First-principles data

Formula & Symmetry & Method & Highest phonon energy [meV] \\
\hline
tetragonal LaNi2B2C & I4/mmm & r2SCAN meta-GGA & 160 \\